Computed values

DFT-LDA predicts that a neutral vacancy on the In sublattice in InNiGe in F-43m, no. 216 (24 atoms/cell) has a N(E) within ~0.4 eV of EF of 0.495 states/eV per atom. r2SCAN+rVV10+SOC predicts that Ru replacing Sn in fluorite-type PtSn2 in Fm-3m, no. 225 (1 out of 16) has a N(E) within ~0.4 eV of EF of 0.418 states/eV per atom. vdW-DF-C09 gives a neutral Y-on-La antisite in LaYAsSb in R3m (28-atom cell) a N(E) within ~0.4 eV of EF of 0.176 states/eV per atom. vdW-DF3-opt2 gives NbVMoSi in Ama2, no. 40 a N(E) within ~0.4 eV of EF of 0.770 states/eV per atom.